Calculated properties

ZnTi4N3 in P63/mmc, hexagonal
functional: PBEsol+DMFT at 600 K, paramagnetic
mass enhancement by DMFT: 1.18
electronic heat capacity coefficient γ by DMFT, per formula unit: 12.4 mJ/(mol K²)
instantaneous local moment by DMFT: 1.557 μB
lasting local moment by DMFT: 0.14 μB
paramagnet's gap by DMFT: 0.0 eV

ZrNb3N4 in Pm-3m
functional: PBEsol+DMFT at 600 K, paramagnetic
mass enhancement by DMFT: 1.13
electronic heat capacity coefficient γ by DMFT, per formula unit: 9.4 mJ/(mol K²)
instantaneous local moment by DMFT: 1.602 μB
lasting local moment by DMFT: 0.12 μB
paramagnet's gap by DMFT: 0.0 eV